Within GGA-PBEsol, the (11-20) surface of In5P3As2 [R3m] (6.3 Å film) is found to have an electron affinity (EA) of 4.62 eV.
Within r2SCAN+D3(BJ), the (11$\bar{2}$0) surface of InAlPAs [P3m1] (8.2 Å thick layer) is found to have an electron affinity (EA) of 3.73 eV.
Within GGA-PBE, the (010) surface of ordered CdSe$_{0.2}$Te$_{0.8}$ [R3m] (6.8 Å thick layer) is found to have an electron affinity (EA) of 3.47 eV.
The (001) surface of In$_{2}$MoO$_{6}$ [P4$_{2}$/mnm] (19.3 Å thick layer) was studied in GGA-PBE, where its electron affinity (EA) equals 3.60 eV.
Within GGA-PBEsol, the (11-20) surface of delafossite CuInO2 [R-3m] (5.0 Å film) is found to have an electron affinity (EA) of 4.29 eV.
Within GGA-PBE, a (001)-oriented film of Sc$_{2}$AlN$_{3}$ (roughly 13 Å in thickness, outermost Sc sites occupied by Ga) is found to have an electron affinity (EA) of 4.40 eV.
A 2D slab of MgCl$_{2}$ [Pmma] (3-layer stack) was studied in HSE, where its electron affinity (EA) equals 2.67 eV.
Within r2SCAN+rVV10, a 2D slab of GeP [C2/m] (2-layer stack) is found to have an electron affinity (EA) of 4.20 eV.
Within PBE+D4, a 2D slab of Bi$_{2}$TeSe$_{2}$ [C2/m] (2-layer stack) is found to have an electron affinity (EA) of 4.79 eV.
Within GGA-PBE, the (10$\bar{1}$0) surface of Al$_{6}$As$_{5}$P [P31m] (18.1 Å thick layer) is found to have an electron affinity (EA) of 3.83 eV.
The (110) surface of ordered Sn$_{0.5}$Ge$_{0.5}$Te [P4/mmm] (12.2 Å thick layer) was studied in WC, where its electron affinity (EA) equals 3.87 eV.
The (110) surface of cubic BP (9.6 Å thick layer) was studied in PBEsol+D3(BJ), where its electron affinity (EA) equals 5.19 eV.
The (001) surface of ST12 Ge (H-terminated 9.0 Å slab) was studied in r²SCAN, where its electron affinity (EA) equals 3.72 eV.
Within GGA-PBEsol, the (11-20) surface of GaAlN2 [P3m1] (4.7 Å film) is found to have an electron affinity (EA) of 3.90 eV.
Within HSE, the (010) surface of NbVO$_{5}$ [Cm] (7.4 Å thick layer) is found to have an electron affinity (EA) of 4.66 eV.
Within HSE06@PBE, the (11$\bar{2}$0) surface of MgZn$_{2}$Te$_{3}$ [P3m1] (8.7 Å thick layer) is found to have an electron affinity (EA) of 3.05 eV.
A sheet of CaCdBr4 [P2/m] (2 layers) was studied in PBE+D3(BJ), where its electron affinity (EA) equals 4.11 eV.
A 2D slab of WSeTe (with +1.2% equibiaxial strain applied in the sheet plane) was studied in GGA-PBEsol (remark: doubtful), where its electron affinity (EA) equals 4.02 eV.
Within LDA, the (11$\bar{2}$0) surface of KCaCO$_{3}$F [P$\bar{6}$m2] (10.3 Å thick layer) is found to have an electron affinity (EA) of 1.71 eV.
Within HSE06@PBE, the (11$\bar{2}$0) surface of InGaAlAs$_{3}$ [P3m1] (8.3 Å thick layer) is found to have an electron affinity (EA) of 3.70 eV.
Within LDA, the (11$\bar{2}$0) surface of In$_{2}$Ga$_{2}$AlP$_{5}$ [R3m] (7.9 Å thick layer) is found to have an electron affinity (EA) of 4.26 eV.
Within LDA, the (11-20) surface of In3P2As [P3m1] (8.3 Å film) is found to have an electron affinity (EA) of 4.19 eV.
Within GGA-PBEsol, the (10-10) surface of wurtzite GaAs [P63mc] (13.7 Å film) is found to have an electron affinity (EA) of 3.95 eV. Measurements on GaAs (cubic, F-43m) find an electron affinity of 4.07 eV.
The (100) surface of MgCd3HgTe5 [Imm2] (7.0 Å film) was studied in LDA, where its electron affinity (EA) equals 3.96 eV.
A 2D slab of 3R-MoSe$_{2}$ (4-layer stack) was studied in rev-vdW-DF2 (remark: doubtful), where its electron affinity (EA) equals 4.09 eV.
The (11-20) surface of Ca2NI [R-3m] (3.8 Å film) was studied in HSE06@PBE, where its electron affinity (EA) equals 1.77 eV.
Within SCAN, the (0001) surface of α-quartz GeO$_{2}$ (9.5 Å thick layer) is found to have an electron affinity (EA) of 4.57 eV.
The (11$\bar{2}$0) surface of Al$_{2}$NP [R3m] (6.9 Å thick layer) was studied in GGA-PBEsol, where its electron affinity (EA) equals 3.95 eV.
A 2D slab of WSeS [C2/m] (1L nanosheet) was studied in LDA, where its electron affinity (EA) equals 3.94 eV.
A 2D slab of SnSSe [P2$_{1}$/m] (3-layer stack) was studied in PBE+D3(BJ), where its electron affinity (EA) equals 5.24 eV.
The (100) surface of Li$_{2}$GeO$_{3}$ [Cmc2$_{1}$] (9.6 Å thick layer) was studied in GGA-PBEsol, where its electron affinity (EA) equals 2.46 eV.
The (11$\bar{2}$0) surface of Sc$_{2}$CSe [R3m] (9.5 Å thick layer) was studied in GGA-PBE, where its electron affinity (EA) equals 2.99 eV.